| Compound | System | Functional | Remark | Result |
|---|---|---|---|---|
| otherwise H-covered Si(110) | reaction Si2H6(g) → Si2H5* + H* (dissociative adsorption) at two bonded surface atoms (bare Si and bare Si), 1.25 nm² cell | RPBE//r2SCAN+rVV10 | r2SCAN+rVV10 missed its lab check on barriers | barrier height referenced to the adsorbed state 0.29 eV; E_TS relative to separated reactants 0.47 eV; barrier for the reverse reaction 2.04 eV; overall activation energy, largest rise from any state to a later one 0.47 eV |
| Si0.5Ge0.5(100)-(2×1), with one H on each dimer atom | etch step H(g) → H (on its neighbour Si), with the surface's Si-Si parted (the first reaction of H• near the Ge-Si dimer bond of (*Ge)2(*SiH)GeH), simulation cell with a 1.22 nm² cross-section parallel to the surface | r2SCAN+rVV10 | this method missed its lab check on barriers; another bond may react more easily; no saddle was found; one random arrangement of the alloy; semilocal DFT tends to lower or remove radicals' barriers | forward activation energy, relative to the initial state (IS) 0.00 eV |
| pristine rutile TiO2(110) | etch step *OH + *OH → *O + H2O(g) (H2O forming from OH and a neighbouring OH; once the site has reacted with 2 HF), simulation cell with a 1.15 nm² cross-section parallel to the surface | ωB97M-V//r2SCAN+rVV10 | not checked against measurements; sensitive to the slab's thickness; the initial surface may have a lower form | activation barrier 1.56 eV; E_a,rev (from the adsorbed products) 0.98 eV |
| methylated a-SiO2 representing SiOCH, with surface densities of 2.8 nm⁻² for Si-CH3 and 1.4 nm⁻² for OH | reaction C4H12NSi* + H2O → C4H13NOSi + H* at a full inhibitor layer of bis(dimethylamino)dimethylsilane (bound by SiMe2(NMe2)2 + H* → SiC4H12N* + C2H7N; 0.7 per nm²), cell footprint 1.45 nm² | ωB97M-V//r2SCAN+rVV10 | r2SCAN+rVV10 missed its lab check on layers' densities and losses; one patch of a glass that a learned potential made; the slab may have a lower form | surface reaction barrier starting from the adsorbed state 1.63 eV; E_TS relative to the separated reactants 1.32 eV; ΔE_r for forming the adsorbed products from the non-interacting reactants -0.17 eV; ΔE, separated reactants → separated products 0.69 eV; desorption energy E_des of the gas-phase product 0.85 eV |